First-principles data

TM run on ScHfZr2Ti4 (space group Amm2) (remark: doubtful: it includes the strain energy of another functional's geometry) finished: energy of mixing from ScHfZr6 and ScHfTi6 in the Amm2 structure = 13.87 meV/atom